Ga8BiAs7 (gallium bismuth arsenide) (space group F-43m, No. 216), (110) surface, outermost layer half a layer of Ga, subsurface Ga2As4 and, on the other side, outermost layer half a layer of Ga, subsurface Ga4BiAs3
functional: DFT-r2SCAN
mean E_surf: 0.69 J/m^2
directionally averaged mean tensile surface stress f: 1.0 N/m

(0001)-oriented ScSiSe3 surface (space group R-3, No. 148), outermost layer 3 Se, subsurface Si, from the bulk band edges
functional: r2SCAN+rVV10
ionization potential (IP): 6.38 eV

AgInW2O8 (space group P2/c), (110) surface, ending in O over O, WO, In and O
functional: DFT-r2SCAN
mean of the two principal surface stresses (tension positive): 0.8 N/m

α-ZnP2O6 (space group C2/c, No. 15), In_Zn center, in the growth regime where the defect forms most readily
functional: r2SCAN with HSE06 band edges
remark: further charges may be stable
defect formation energy at mid-gap: 0.17 eV

(110)-oriented Fe2O(SO4)2 surface (space group C2/m, No. 12), outermost layer half a layer of O, subsurface O, S, half a layer of O and Fe, from the bulk band edges
functional: DFT-HSE06
ionization potential (IP): 9.92 eV

(010)-oriented AgRu2(P2O7)2 surface (space group P-1, No. 2), outermost layer half a layer of O, subsurface O, P, 2 O, Ru, 2 O, P, O, PO, 2 O and O
functional: DFT-r2SCAN
work function: 8.40 eV

(110)-oriented Zr5Si2Te surface (space group I4/mcm, No. 140), outermost layer half a layer of Zr, subsurface Zr2Te2
functional: DFT-r2SCAN
work function: 3.21 eV

BeSnSb2 (beryllium tin antimonide) (space group I-42d, No. 122), (110) surface, outermost layer Sb, subsurface BeSn, from the bulk band edges
functional: DFT-HSE06
ionization potential (IP): 4.79 eV

Hf3NbO (space group Pm-3m), (111) surface, ending in O over Hf3Nb
functional: DFT-r2SCAN
work function: 4.18 eV

SrBe2N2 (strontium beryllium nitride) (space group I4/mcm, No. 140), Li_Sr center, in the growth regime where the defect forms most readily
functional: r2SCAN with HSE06 band edges
remark: further charges may be stable
defect formation energy ΔHD,q (q = 0, EF = EV): 2.88 eV
defect formation energy ΔHD,q (q = -1, EF = EV): 3.37 eV

CuNb2O6 (copper niobium oxide) (space group Pbcn, No. 60)
functional: DFT-r2SCAN
energy above the ground-state hull: 6 meV/atom
cohesive energy: 6.17 eV/atom
density ρ: 5.64 g/cm^3
measured: CuNb2O6 (phase not stated): density 5.6 g/cm³

MgRh3Al2 intermetallic (space group P4/mmm, No. 123), (101) surface, outermost layer RhAl, subsurface MgRh
functional: DFT-r2SCAN
work function: 3.99 eV

La2Au3Ga4Sn intermetallic (space group P-4m2, No. 115), V_La^0 center, in the lanthanum-rich limit
functional: DFT-r2SCAN
E_f: 4.04 eV

Sr2Bi2O2Se3 (space group C2/m, No. 12), F_O center
functional: r2SCAN with HSE06 band edges
zero-phonon line for hole capture in charge state -1: 1.12 eV
Franck-Condon shift dFC for capture of a hole by a center of charge -1: 0.40 eV
average phonon energy for hole capture in charge state -1: 18 meV
classical activation barrier to radiationless hole capture at a centre of charge -1: 0.33 eV
Eem (radiative h⁺ capture, initial charge -1): 0.72 eV
PL band width W(300 K) for hole capture by the -1 state: 0.35 eV

BaMnFeF7 (barium manganese iron fluoride) (space group P2_1/c, No. 14), (10-2) surface, outermost layer F, subsurface F, F and F
functional: r2SCAN+U
Δz of surface F (positive away from the slab center): -0.20 angstrom

Cu2Hg0.75Co0.25SnS4 (space group I-42m, No. 121), randomly substituted solid solution
functional: DFT-r2SCAN
formation energy per atom: -0.40 eV/atom

BaGe2As2 (space group P42mc), Ge vacancy, site 4e at 0.16 0.5 0.61, in the growth that favours it most
functional: r2SCAN+rVV10 with HSE06 band edges
defect formation energy at mid-gap: 1.32 eV

Li8PbO6 (lithium lead oxide) (space group R-3, No. 148), N_O center
functional: DFT-HSE06
remark: further charges may be stable
charge-state transition level (+3/+1) referenced to the VBM: 1.07 eV
charge-state transition level (+3/+1) under the CBM: 3.02 eV
charge-state transition level (+1/0) referenced to the VBM: 1.23 eV
charge-state transition level (+1/0) under the CBM: 2.85 eV
charge-state transition level (0/−1) referenced to the VBM: 2.42 eV
charge-state transition level (0/−1) under the CBM: 1.66 eV

Li2SrGeS4 (space group I-42m), Co on Li's site
functional: r2SCAN with HSE06 band edges
PL band width W(300 K) for hole capture by the 0 state: 0.35 eV

TlBiTe2 (thallium bismuth telluride) (space group R-3m, No. 166), (10-11) surface, outermost layer half a layer of Tl, subsurface Te
functional: r2SCAN+rVV10
Δz of surface Tl (positive away from the slab center): -0.21 angstrom

h-YInO3, H_i center
functional: DFT-HSE06
charge-state transition level (+1/−1) referenced to the VBM: 3.40 eV
charge-state transition level (+1/−1) under the CBM: 0.18 eV

Fe7Zn intermetallic (space group I4/mmm, No. 139), (101) surface, outermost layer Zn, subsurface Fe and, on the other side, outermost layer Fe, subsurface Fe, Fe, Fe, Fe, Fe and Fe
functional: DFT-r2SCAN
mean E_surf: 2.42 J/m^2
directionally averaged mean tensile surface stress f: 1.8 N/m

SrMg2S3 (strontium magnesium sulfide) (space group P-3m1, No. 164), V_S center, crystallographic site 1b, atomic coordinates (0, 0, 0.5)
functional: DD-RSH-CAM
remark: further charges may be stable
charge-state transition level (+2/+1) referenced to the VBM: 2.76 eV
charge-state transition level (+2/+1) under the CBM: 1.43 eV
charge-state transition level (+1/0) referenced to the VBM: 3.12 eV
charge-state transition level (+1/0) under the CBM: 1.07 eV

(010)-oriented CsHSi2O5 surface (space group Pnma, No. 62), outermost layer half a layer of O, subsurface half a layer of H, half a layer of O, Si, CsO, Si, 2 O, H, 2 O and Si, from the bulk band edges
functional: DFT-r2SCAN
EA: 1.26 eV